Simulation summary

[r2SCAN+D3(BJ)-ATM] ScTiAl6 (P4/mmm), neutral Ti vacancy, 64-atom cell, from the pure elements: formation enthalpy = 1.68 eV
[DFT (r2SCAN)] Br1 Cl4 Na5 (C2/m), (010) slab, 8.0-Å-thick slab: calculated band-gap energy = 4.90 eV
[PET-OMat-S (machine-learned potential)] Mg3La3IrPd2 (P-62m): bulk modulus B0 = 63 GPa
[LDA (VWN)] Sc1 Si1 Y1 (I4/mmm), (100) slab, 8.3-Å-thick slab: electronic DOS in a window of about ±0.2 eV centered on the Fermi energy = 1.468 states/eV per atom